{"compound": "zirconium sulfide (ZrS3)", "space_group": "P21/m, monoclinic", "system": "Ga on the Zr site, site fraction 1/8", "method": "DSH", "calculated E_LUMO − E_HOMO [eV]": 1.098, "net spin magnetization integrated over the cell [μB]": 1, "largest atomic spin magnetic moment [μB]": 0.154}
{"compound": "V3Mo2Ru intermetallic", "space_group": "P4/mmm, tetragonal", "system": "(110) face, 4.3 Å thin film", "method": "HSE06", "remark": "doubtful", "N(E) within ~0.2 eV of E_F [states/eV per atom]": 0.768}
{"compound": "tantalum tungsten molybdenum sulfide (TaW2MoS8)", "space_group": "Cm, monoclinic", "system": "neutral S vacancy (site 4 of 8), 24-atom host supercell", "method": "r2SCAN+D3(BJ)", "N(E) within ~0.4 eV of E_F [states/eV per atom]": 0.177}
{"compound": "barium yttrium bismuth sulfide (Ba2Y2Bi2S)", "space_group": "I4/mmm, tetragonal", "system": "(100) face, 7.7 Å thin film", "method": "rev-vdW-DF2", "N(E) within ~0.2 eV of E_F [states/eV per atom]": 0.753}
{"compound": "Li2TlAsS4", "space_group": "I-42m, tetragonal", "system": "(100) face, 9.9 Å thin film", "method": "PBEsol", "surface energy σ [J/m2]": 0.30}
{"compound": "ordered Mg0.25Cd0.75Te", "space_group": "Cm, monoclinic", "method": "PBEsol", "E_f [eV atom⁻¹]": -0.49}
{"compound": "Pb5S2SeTe2", "space_group": "Imm2", "system": "Br substituting for S (site 1 of 2), 25% Br", "method": "HSE06", "calculated largest spacing between adjacent energy levels near the Fermi level [eV]": 0.671, "calculated E_LUMO − E_HOMO [eV]": 0.000}
{"compound": "hafnium niobium titanium carbide (Hf2Nb2TiC5)", "space_group": "R3m, rhombohedral", "system": "Ag on the Ti site, site fraction 1/4", "method": "vdW-DF2", "N(E) within ~0.4 eV of E_F [states/eV per atom]": 0.350}
{"compound": "BaCu2O2", "space_group": "I41/amd", "system": "Zr substituting for Cu, 1 in 12", "method": "MS0", "remark": "doubtful: the moment doesn't fit the electron count, so bands are partly filled on this k-mesh", "net spin magnetization integrated over the cell [μB]": 0.556, "largest atomic spin magnetic moment [μB]": 0.315}
{"compound": "Sr2AgZn intermetallic", "space_group": "P4/mmm, tetragonal", "system": "(110) face, 8.2 Å thin film", "method": "r2SCAN", "average nearest-neighbor distance [angstrom]": 3.286, "distance between the top and bottom atomic planes of the slab [angstrom]": 5.546, "min. internuclear distance [angstrom]": 3.203}
{"compound": "scandium aluminum oxide (ScAlO3)", "space_group": "P21/m, monoclinic", "method": "rigid-ion Morse (force field)", "remark": "without LO-TO splitting", "top zone-centre optical mode [1/cm]": 858}
{"compound": "BaCu3O4", "space_group": "Cmmm", "system": "Bi substituting for Cu (site 1 of 2), 16.7% Bi", "method": "PBEsol", "N(E) within ~0.4 eV of E_F [states/eV per atom]": 0.306, "near-E_F spin polarization [%]": -15.86, "net spin magnetization integrated over the cell [μB]": 1.766, "largest atomic spin magnetic moment [μB]": 0.343}
{"compound": "NbMo4", "space_group": "Fmmm", "system": "(010) surface, 6.7 Å film", "method": "PBEsol", "N(E) within ~0.2 eV of E_F [states/eV per atom]": 0.969}
{"compound": "AuGa intermetallic", "space_group": "Pnma, orthorhombic", "system": "(110) face, 9.3 Å thin film", "method": "LDA", "electron work function [eV]": 4.59}
{"compound": "titanium telluride (Ti5Te)", "space_group": "Cmmm, orthorhombic", "system": "(100) face, 8.1 Å thin film", "method": "LDA", "N(E) within ~0.2 eV of E_F [states/eV per atom]": 1.631}
{"compound": "LaCu2Bi2S2O4", "space_group": "C2/m, monoclinic", "system": "I on the S site, site fraction 1/8", "method": "HSE06+D3(BJ)", "N(E) within ~0.4 eV of E_F [states/eV per atom]": 0.202}
{"compound": "Ti3Co2Cu intermetallic", "space_group": "P-3m1, trigonal", "system": "(10-10) face, 10.9 Å thin film", "method": "PBEsol", "average nearest-neighbor distance [angstrom]": 2.415, "distance between the top and bottom atomic planes of the slab [angstrom]": 9.388, "min. internuclear distance [angstrom]": 2.191}
{"compound": "TaGaOCl4", "system": "Br on the Cl site in a sheet, site fraction 1/16", "method": "LDA", "CBM depth below vacuum [eV]": 5.30}
{"compound": "β-In2S3", "system": "Sb on the S site (site 1 of 3), site fraction 1/24", "method": "PBEsol", "remark": "doubtful", "net spin magnetization integrated over the cell [μB]": 0.110, "largest atomic spin magnetic moment [μB]": 0.033}
{"compound": "titanium nitride (Ti4N3)", "space_group": "I4/mmm, tetragonal", "method": "HSEsol", "N(E) within ~0.4 eV of E_F [states/eV per atom]": 0.386}
{"compound": "CaTlSCl", "space_group": "R3m", "system": "sheet, 1 layer", "method": "r2SCAN+rVV10", "E_f [eV atom⁻¹]": -1.77}
{"compound": "scandium iridium oxide (Sc3IrO)", "space_group": "R-3c, rhombohedral", "system": "(10-10) face, 5.3 Å thin film", "method": "r2SCAN+D3(BJ)-ATM", "electron work function [eV]": 3.11}
{"compound": "W2Mo2GeSi7", "space_group": "P4mm, tetragonal", "system": "neutral Ge-on-Mo antisite defect (next to 10 Si), 48-atom cell, μ_i = μ_i(pure element)", "method": "HSE06", "remark": "doubtful: it includes the strain energy of another functional's geometry", "formation energy [eV]": 6.85}
{"compound": "Hf12TiAl3", "space_group": "P4/mmm", "method": "r2SCAN", "lattice parameter along the a axis [angstrom]": 4.344, "c lattice constant [angstrom]": 17.36}